{"formula": "HfNb2C2", "sg": "Immm", "xc": "r2SCAN+SOC", "density of states within about 0.2 eV of the Fermi level [states/eV per atom]": 0.284}
{"formula": "InAl4P4As", "sg": "R3m", "case": "+2% uniaxial strain parallel to [1-100]", "xc": "AM05", "calculated smallest direct gap [eV]": 1.883}
{"formula": "RuNiIr", "sg": "I4mm", "xc": "PBEsol", "resistivity times mean free path, ρλ (mean over directions) [10⁻¹⁶ Ω m²]": 4.731, "resistivity times mean free path, ρλ (in the basal plane) [10⁻¹⁶ Ω m²]": 4.142, "resistivity times mean free path, ρλ (along c) [10⁻¹⁶ Ω m²]": 6.611, "Poisson's ratio (Hill average)": 0.270, "longitudinal speed of sound in a polycrystal [km/s]": 5.865, "transverse speed of sound in a polycrystal [km/s]": 3.295}
{"formula": "Au2Cu", "sg": "I4/mmm", "xc": "r2SCAN", "resistivity from phonons at 300 K (in the basal plane) [μΩ cm]": 3.398, "resistivity from phonons at 300 K (along c) [μΩ cm]": 3.959, "electron-phonon coupling constant λ": 0.220, "electrons' mean free path at 300 K [nm]": 26.37}